We ran HSE on an O vacancy with added N near the interface of nitrided SiO2 on the polar faces of 4H-SiC (0.9 Å into the amorphous SiO2 from interface 1, the Si face, (0001), of 4H-SiC against nitrided SiO2) (remark: one site in one model; its rebonding leaves an atom further out short of a bond; this method missed its lab check) and found that its ε(+1/0) − E_VBM, 4H-SiC is 0.04 eV.